| Compound | Symmetry | Functional | Formation energy [eV per atom] | experiment |
|---|---|---|---|---|
| tetragonal SeO2 | No. 76 | r2SCAN+rVV10 | -0.7 | SeO2 (P42/mbc): formation enthalpy = -56.36 kcal/mol, or -0.8147 eV/atom (291 K) |
| monoclinic RbBrClF | No. 11 | r2SCAN+rVV10 | -1.6 | - |
| wurtzite BeS | No. 186 | r2SCAN | -1.2 | BeS (F-43m): formation enthalpy = -55.8 kcal/mol, or -1.21 eV/atom (298 K) |
| orthorhombic ZrGe2TeF6 | No. 38 | r2SCAN+D4 | -2.5 | - |
| orthorhombic LuAgCdSe3 | No. 44 | r2SCAN+rVV10 | -1.1 | - |
| monoclinic Li2Br3O2(ClO2) | No. 8 | r2SCAN+rVV10 | -0.6 | - |
| cubic RhPSe | No. 198 | r2SCAN | -0.7 | - |
| monoclinic Sr2CdWO6 | No. 14 | r2SCAN+rVV10 | -2.7 | - |
| monoclinic Y6RuGa | No. 11 | r2SCAN | -0.3 | - |
| orthorhombic Cs3AuGe4 | No. 59 | r2SCAN | -0.3 | - |
| orthorhombic CaY2Te3 | No. 71 | r2SCAN+rVV10 | -1.7 | - |
| monoclinic Rh2IrO6 | No. 12 | r2SCAN | -0.9 | - |
| hexagonal PtAsS | No. 187 | r2SCAN | 0.1 | - |
| orthorhombic Cs2HfOSe2 | No. 63 | r2SCAN+rVV10 | -2.0 | - |
| monoclinic Tl4(IO3)I3 | No. 8 | r2SCAN+rVV10 | -0.6 | - |
| tetragonal AcAuBi2 | No. 129 | r2SCAN+rVV10 | -0.7 | - |
| LuTiO3 perovskite | - | r2SCAN+U | -3.6 | - |
| tetragonal ordered CuBr0.5Cl0.5 | No. 115 | r2SCAN+D4 | -0.4 | - |
| tetragonal AgBiF4 | No. 141 | r2SCAN+rVV10 | -2.1 | - |
| monoclinic BiCr3S6 | No. 12 | r2SCAN | -0.9 | - |
| rhombohedral GaGeS | No. 166 | r2SCAN+D4 | -0.5 | - |
| tetragonal CaGaN | No. 129 | HSE06 | -0.7 | - |
| bastnäsite-(Y) (Y(CO3)F) | - | r2SCAN | -2.9 | - |
| orthorhombic TlOCl | No. 59 | r2SCAN+rVV10 | -0.9 | - |
| cubic Nb12GaGe2Te | No. 202 | r2SCAN | -0.3 | - |
| trigonal Cs2LiCoF6 | No. 164 | r2SCAN+U | -2.8 | - |
| Na6SeI | Amm2 | r2SCAN+rVV10 | -0.7 | - |
| cubic Ca4PdCd3 | No. 229 | PBEsol | -0.4 | - |
| triclinic HgSbS3 | No. 2 | r2SCAN+rVV10 | -0.2 | - |
| tetragonal GeAs | - | r2SCAN | 0.1 | - |
| orthorhombic MgCuP | No. 62 | r2SCAN+rVV10 | -0.5 | - |
| tetragonal Ti2TcSi6 | No. 139 | r2SCAN | -0.4 | - |